First-principles data

HSE06 run on CuRu6Ta5 (Immm) (remark: doubtful: it includes the strain energy of another functional's geometry) finished: heat of formation = -0.52 eV atom⁻¹
TM run on VNb2S6 (P-31m) (remark: doubtful: it includes the strain energy of another functional's geometry) finished: heat of formation = -1.07 eV atom⁻¹
SevenNet-0+D3(BJ) (machine-learned potential) run on Hf3TiS4Se4 (Pm), sheet, 1 layer finished: heat of formation = -1.36 eV atom⁻¹
TM run on TaH2 (Fm-3m) finished: heat of formation = -0.12 eV atom⁻¹